Calculated properties

C6H5IN2 [No. 2], P = 4 GPa
functional: DSH
computed energy band gap: 2.8 eV

YRu2AsP [No. 107]
functional: DFT-HSE06
computed energy band gap: 0.0 eV

Zr3SSe5 [Cm]
functional: rev-vdW-DF2
average volume per atom: 25 Å^3/atom

In2Ga3AlAs6 [C222], +3% biaxial strain in the (001) plane, other dimensions held
functional: PET-MAD-S 1.6 (machine-learned potential)
strain energy: 17.58 meV per atom
average in-plane stress (tensile positive): 3.600 GPa

wurtzite GaP [P63mc], +2.25% shear strain between [1-100] and [11-20]
functional: GFN1-xTB (tight binding)
strain energy: 1.393 meV per atom
shearing stress: 0.891 GPa

MgCd3SeTe3 [No. 160]
functional: DFT-HSE06
computed lowest direct bandgap: 1.704 eV

BaAu2SiS3Se [P1], P1 order with 40% unlike pairs
functional: PET-OMat-S (machine-learned potential)
formation enthalpy: -0.8 eV per atom

Ca2AuO2Cl [No. 166], under biaxial strain of -1% in the (0001) plane
functional: DFT-r2SCAN
average volume per atom: 19 Å^3/atom

NiRe2O8 (nickel(II) perrhenate) [No. 147], collinear up-up-down state
functional: rev-vdW-DF2
largest atomic spin magnetic moment: 1.577 Bohr magnetons
energy relative to the FM-initialized state: 0.041 meV per Ni atom

CaCu2SiTe3S [No. 7]
functional: DFT-r2SCAN
remark: doubtful
hole eff. mass (directional harmonic avg.): 0.735 m0

yttrium ruthenium antimonide Y3Ru4Sb [No. 166]
functional: SevenNet-0 (machine-learned potential)
bulk modulus K: 131 GPa

SnPb4S2Te3 [No. 107], under biaxial strain of +1.6% in the (001) plane
functional: DFT-HSE06
out-of-plane strain normal to (001): -0.298 %